Within DFT-HSE06, Cs4IrS4 (C2/m) (+3% uniaxial strain along [100]) (remark: not the ground state) is found to have a net moment of 0.3 μB/atom.
Within HSEsol, nickel cyanamide (Cmcm) is found to have a net moment of 0.0 μB/atom.
Within DFT-HSE06, CuCrO2 (P63/mmc) (spins up-up-down-down) is found to have a net moment of 0.0 μB/atom.
calcium iron lead oxide (Ca2FePbO6) (I4/m) (in the Sr2FePbO6 lattice) was studied in vdW-DF-cx, where its net moment equals 0.3 μB/atom.
Within DFT-r2SCAN, Fe2Mn intermetallic (P-3m1) is found to have a net moment of 3.0 μB/atom.
TaMnGa intermetallic (I4mm) was studied in DFT-r2SCAN, where its net moment equals 0.6 μB/atom.
SrFeSn3 intermetallic (I4mm) was studied in DFT-PBEsol, where its net moment equals 0.3 μB/atom.
Co6PdNi intermetallic (Pmm2) was studied in DFT (LDA), where its net moment equals 1.3 μB/atom.
CCrNNb (P4/mmm) (under biaxial strain of +1.6% in the (001) plane) was studied in DFT-PBEsol, where its net moment equals 0.0 μB/atom.
CCrHf4N4 (I4mm) was studied in MS0, where its net moment equals 0.3 μB/atom.
Au5Co intermetallic (Cmmm) (in the Ir5Co lattice) was studied in DFT-PBEsol, where its net moment equals 0.2 μB/atom.
Within DFT-r2SCAN, strontium copper fluoride (SrCuF4) (I41/a) is found to have a net moment of 0.2 μB/atom.